molybdenum monocarbide (MoC) [P-6m2, no. 187], Fe_Mo, rich limits from the elemental reference phases or the onset of spontaneous vacancy formation, neglecting secondary compound phases by PBEsol on r²SCAN geometries (remark: not checked against measurements) → dissolution energy of Fe from bulk Fe (Mo-rich) 1.62 eV, dissolution energy of Fe from bulk Fe (C-rich) 1.17 eV